We ran r²SCAN+rVV10 on ZrO₂:Sc (12.5 cat%) in the monoclinic P21/c phase with compensating V_O on 3.12% of sites (clamped to the polar phase's (001) plane at -2% biaxial strain, in its own lowest orientation, one quasi-random Zr28Sc4O62 cell) and found that its mass density ρ is 5.703 g cm⁻³ and its effective polar phonon frequency ω_eff is 370 cm-1.
When substitutional Zn on the Si site 2.8 Å below the Si/Ti-terminated C54-TiSi₂(131) surface (axes a < b < c) is calculated with r²SCAN+rVV10 on rescaled rev-vdW-DF2 geometries (remark: the same calculation in rev-vdW-DF2 missed its lab check on pure metals), the substitution energy of Zn for Si relative to bulk Zn and bulk Si is 1.05 eV and the energy change on moving the impurity to this site from an equivalent site 4.6 Å below the surface is -0.04 eV.
When an O atom (bonded to 3 Zn at 1.90 to 1.94 Å) in amorphous Ga-Zn-O with Ga:Zn = 1:5 (defect-free, quenched sample 7) is calculated with DFT-r2SCAN (remark: such values missed their lab check; a learned potential made the glass), the NQCC C_Q for ¹⁷O is 2.18 MHz and the electric-field-gradient (EFG) asymmetry η is 0.83.
We ran r²SCAN ΔSCF on r²SCAN+rVV10 geometries on a surface Al atom (bonded to 3 N, and to Cl of the adsorbate; 1.8 Å below the adsorbate-free surface's top heavy atom; one of 2 alike) beside intact adsorbed SiH2Cl2 on AlN(0001) surface with three F atoms per four surface Al atoms (coverage 1.00 per nm²) (remark: its lab check passed, but had no case like this; the slab has an unscreened polarization field; the slab's own field lowers the top's lines by roughly 0.55 eV against the substrate's; at best metastable, as a reacted form is lower; a bond of the surface opens) and found that its binding energy offset of the aluminum 2p3/2 photoemission peak from the substrate's own peak is 0.39 eV and its Al 2p3/2 initial-state shift vs. the substrate line is 0.29 eV.
We ran HSE06 on r²SCAN geometries on an In atom (bonded to 6 O; 3.70 Å from the defect) at interstitial H (charge +1; as a hydroxyl; nearest metals Ga at 2.4 Å, Ga at 2.7 Å, Ga at 2.7 Å, Ga at 3.4 Å and In at 3.5 Å) in amorphous In-Ga-Zn oxide (In:Ga:Zn = 2:3:1) (remark: such values missed their lab check, which had only other elements; a learned potential made the glass) and found that its ¹¹⁵In nuclear quadrupole coupling constant (C_Q) is 178 MHz.
When a C atom (in a molecule with no bond to the surface; bonded to 2 H and 2 C) of intact adsorbed EtCOOH on hydroxyl-covered (0001) face of alpha-Al₂O₃ bearing 15.3 bridged OH groups per square nanometre (coverage 0.73 per nm²) is calculated with PBEsol ΔSCF on r²SCAN+rVV10 geometries (remark: not checked against measurements), the core-level C 1s binding-energy shift (relative to C bonded to 2 H and 2 C in gaseous EtCOOH) is -1.14 eV.
When a C atom (bonded to 3 H and C; one of 3 alike) of intact adsorbed dicobalt hexacarbonyl tert-butylacetylene on clean (100) surface of germanium with p(2×2) ordering of buckled dimers (coverage 0.78 per nm²) is calculated with HSE06 ΔSCF on r²SCAN+rVV10 geometries (remark: its lab check passed, but had no case like this; partly dissociated, with a bond stretched by over 18%), the C 1s binding energy (referenced to the vacuum level of the adsorbate-free surface, calibrated to one measured line) is 288.84 eV.
When the (101) surface of silica (SiO₂) [P4₁2₁2] (α-cristobalite structure, 16.1 Å slab, relaxed in the 1×1 cell, cut between atomic planes 0.43 Å apart, with O outermost on both sides, for the O atom 1.15 Å below the outermost atom) is calculated with DFT-r2SCAN (remark: may depend on the slab's thickness; the slab may have begun to change phase, so it may depend on the thickness; the clean faces are a reconstruction, which may need heat to form), the outward relaxation relative to the bulk-terminated position is 0.01 Å, the magnitude of the lateral shift from the unrelaxed bulk position is 1.43 Å, the QTAIM atomic charge is -1.63 e and the shortest O-Si interatomic distance is 1.614 Å.
We ran DFT-r2SCAN on a Ga atom (bonded to 4 O at 1.80 to 1.88 Å) in amorphous Ga-Zn-O with Ga:Zn = 5:1 (defect-free, quenched sample 6) (remark: such values missed their lab check; a learned potential made the glass) and found that its gallium-71 quadrupolar coupling C_Q is -11.7 MHz and its electric-field-gradient (EFG) asymmetry η is 0.73.
When V_O with added F near the a-ZrO₂/a-SiO₂ interface (1.2 Å into the amorphous ZrO2 from interface 1) is calculated with DFT-r2SCAN (remark: one site in one model; includes a wider rearrangement of the stack; its depth differs with its charge; not checked against measurements), the F binding energy at fixed charge state q = +1 (free-atom reference, positive = bound) is 7.39 eV and the energy released on binding a free F atom, with the Fermi level at the conduction-band minimum of amorphous ZrO₂ is 6.43 eV.
We ran rev-vdW-DF2 on the reaction CH3OH* → CH2OH* + H* on Mo(321) precovered with 1.2 C6H6 per nm² (1.67 nm² cell) (remark: not checked against measurements) and found that its ΔE_r (each adsorbed species calculated separately) is -0.62 eV.
We ran RPBE//rev-vdW-DF2 on SiIN(C(CH₃)(NCH₃))(CH₃)* → Me-amd* + SiI* on the Co/Si-terminated CoSi₂(110) surface (Me-amd: N,N'-dimethylacetamidinate) and found that its intrinsic activation energy of the surface step, from the adsorbed reactant is 0.16 eV.